Computed values

Crystal; Symmetry; Case; Theory; Remark; Result
hexagonal WTiMo₂Te₈; P-6m2, no. 187; Sb dopant on a Te site (SbTe) (site 1 of 4), 1 out of 24; DFT-HSE06; -; density of states within about 0.4 eV of the Fermi level 0.217 states/eV per atom
hexagonal Hf₅Ge₃; P6₃/mcm, no. 193; La dopant on a Hf site (LaHf) (8-fold site), 1 out of 20; DFT-r2SCAN; -; density of states within about 0.4 eV of the Fermi level 0.488 states/eV per atom
rhombohedral BaV₃O₈; R-3, no. 148; Cl dopant on an O site (Cl_{O}) (3-fold site), 1 out of 24; HSEsol; -; "density of states within about 0.4 eV of the Fermi level 0.000 states/eV per atom; net spin moment of the cell 4 μB; largest spin moment on one atom 1.583 μB"
monoclinic Mo₈P₅; Pm, no. 6; Sb dopant on a P site (SbP) (site 3 of 5), 1 out of 10; DFT (LDA); -; density of states within about 0.4 eV of the Fermi level 0.625 states/eV per atom
rhombohedral MgRh₃Zn₂O₈; R-3m, no. 166; -; r²SCAN+D3(BJ)+SOC; -; density of states within about 0.4 eV of the Fermi level 0.451 states/eV per atom
trigonal NaBa₃Ru₂O₉; P-3m1, no. 164; Ca dopant on a Ba site (CaBa) (site 1 of 2), 1 out of 6; HLE17; -; density of states within about 0.4 eV of the Fermi level 0.719 states/eV per atom
tetragonal La₂Ir₄NiGe₃; P-4m2, no. 115; -; DFT-PBEsol; -; density of states within about 0.4 eV of the Fermi level 0.653 states/eV per atom
hexagonal SrRh₆SbAs₃; P-6m2, no. 187; neutral antisite As on the Rh sublattice (AsRh) (4-fold site), periodic cell with 33 atoms; optB88-vdW; -; density of states within about 0.4 eV of the Fermi level 0.524 states/eV per atom
trigonal YGaGe; P3m1, no. 156; -; r²SCAN-L; -; density of states within about 0.4 eV of the Fermi level 0.190 states/eV per atom
orthorhombic PdPtSi₄; Fdd2, no. 43; -; AM05; doubtful: the k-mesh, or the interpolation on it, may be too coarse; density of states within about 0.4 eV of the Fermi level 0.340 states/eV per atom
tetragonal ZrMnGa₅; P4/mmm, no. 123; Al dopant on a Ga site (AlGa) (12-fold site), 1 out of 20; HSEsol; -; "density of states within about 0.4 eV of the Fermi level 0.313 states/eV per atom; spin polarisation near the Fermi level -8.61 %; net spin moment of the cell 10.45 μB; largest spin moment on one atom 3.062 μB"
Bi2Te3-type indium(III) telluride; -; Se dopant on an In site (SeIn), 1 out of 14; DFT-r2SCAN; -; density of states within about 0.4 eV of the Fermi level 0.228 states/eV per atom
orthorhombic Pt₅Al₃; Pbam, no. 55; -; optB86b-vdW; -; density of states within about 0.4 eV of the Fermi level 0.293 states/eV per atom
monoclinic Mn₂Sn₃O₈; C2/m, no. 12; -; DFT-PBEsol; -; "density of states within about 0.4 eV of the Fermi level 0.077 states/eV per atom; spin polarisation near the Fermi level 87.71 %; shear modulus (Hill average) 35.93 GPa; Young's modulus (Hill average) 98.40 GPa; largest spin moment on one atom 4.146 μB; Poisson's ratio (Hill average) 0.369"
cubic Nb₆PtAl; Pm-3, no. 200; -; GAM; -; density of states within about 0.4 eV of the Fermi level 1.220 states/eV per atom
tetragonal Sc₅PtAu₄; P4/mmm, no. 123; Ti dopant on a Sc site (TiSc) (site 2 of 3), 1 out of 20; DFT-PBEsol; -; density of states within about 0.4 eV of the Fermi level 0.847 states/eV per atom
PtRh2S4; I41/amd; Bi substituting for S, 1 in 16; DFT-HSE06; -; density of states within about 0.4 eV of the Fermi level 0.321 states/eV per atom
monoclinic Ag₂ZnF₅; Cc, no. 9; Cd dopant on a Zn site (CdZn), 1 out of 4; GAM; doubtful: the average over energy may be far from the value at the Fermi level itself, and can even change the other way; density of states within about 0.4 eV of the Fermi level 0.449 states/eV per atom
Ti2Cr2GaS8; Imm2; P substituting for S (next to 2 Cr, 1 Ga and 1 Ti), 1 in 16; DFT-HSE06; -; "density of states within about 0.4 eV of the Fermi level 0.052 states/eV per atom; spin polarisation near the Fermi level 56.18 %; net spin moment of the cell 12.97 μB; largest spin moment on one atom 2.925 μB"
SnReS4; Cm; -; r²SCAN+D3(BJ); -; "density of states within about 0.4 eV of the Fermi level 0.277 states/eV per atom; shear modulus (Hill average) 23.22 GPa; Young's modulus (Hill average) 60.17 GPa; Poisson's ratio (Hill average) 0.296"
trigonal SrPtIn; P31m, no. 157; Pb dopant on an In site (PbIn), 1 out of 9; DFT-r2SCAN; -; density of states within about 0.4 eV of the Fermi level 0.463 states/eV per atom
orthorhombic HfNiP; Pnma, no. 62; -; TM; -; density of states within about 0.4 eV of the Fermi level 0.491 states/eV per atom
cubic Pt₇Cu; Fm-3m, no. 225; Ag dopant on a Pt site (AgPt) (next to 12 Pt), 1 out of 28; DFT-r2SCAN; -; density of states within about 0.4 eV of the Fermi level 1.079 states/eV per atom
Ta3Mn; Pm-3n; neutral Mn-on-Ta antisite, 32-atom cell; AM05; -; density of states within about 0.4 eV of the Fermi level 1.042 states/eV per atom